According to HSE06 hybrid DFT, Mo3 N4 Ti1 (space group #194) has an elastic constant C33 of 878.9 GPa, an elastic constant C44 of 250.5 GPa and a Poisson's ratio (Hill average) of 0.293.
At the r2SCAN meta-GGA level, Al2 C2 Cr3 W1 (space group #156) shows an elastic constant C33 of 383.2 GPa, an elastic constant C44 of 147.4 GPa, a Poisson's ratio (Hill average) of 0.222, a longitudinal speed of sound in a polycrystal of 7.313 km/s, a transverse speed of sound in a polycrystal of 4.373 km/s and an elastic Debye temperature of 637.8 K.
At the DFT (PBEsol) level, YPdSn (space group P-62m) shows an elastic constant C33 of 126.0 GPa, an elastic constant C44 of 62.33 GPa and a Poisson's ratio (Hill average) of 0.310.
At the DFT (PBEsol) level, Ga2 Nb2 Ti1 (space group #127) shows an elastic constant C33 of 260.0 GPa, an elastic constant C44 of 136.3 GPa, a Poisson's ratio (Hill average) of 0.238, a longitudinal speed of sound in a polycrystal of 6.327 km/s, a transverse speed of sound in a polycrystal of 3.709 km/s and an elastic Debye temperature of 483.4 K.